Calculated properties

Crystal  Symmetry  Functional  Remark  E_mix (ref. BeHg2Te3 and BeHg2Se3, both Cmc21) [meV per atom]
orthorhombic BeHg2TeSe2  Cmc21, No. 36  LDA  doubtful: it includes the strain energy of another functional's geometry  16.08